{"compound": "Fr2LiCmBr6", "space_group": "Fm-3m", "method": "r2SCAN+rVV10", "absolute local spin moment on curium including SOC [Bohr magnetons]": 6.56, "net μ_spin (SOC) [μB per formula unit]": 6.84}
{"compound": "MoFe3Pt12", "space_group": "P4/mmm", "method": "r²SCAN", "absolute value of the spin moment μ_S at the Mo site (SOC included) [Bohr magnetons]": 0.61, "absolute value of the spin moment μ_S at the Fe site (SOC included) [Bohr magnetons]": 3.58, "net μ_spin (SOC) [μB per formula unit]": 0.67}